DFT results

compound  system  method  remark  ¹⁷O quadrupolar coupling constant C_Q [MHz]
non-crystalline InGaZnO4 formed by cooling at 270 kelvin per picosecond  O atom (bonded to 2 In and 1 Ga; 3.69 Å from the defect) at interstitial H (charge +1; as a hydroxyl; nearest metals Zn at 2.5 Å, In at 2.8 Å, In at 2.8 Å, Ga at 3.0 Å and In at 3.1 Å)  LAK on r2SCAN geometries  such values missed their lab check; a learned potential made the glass  5.00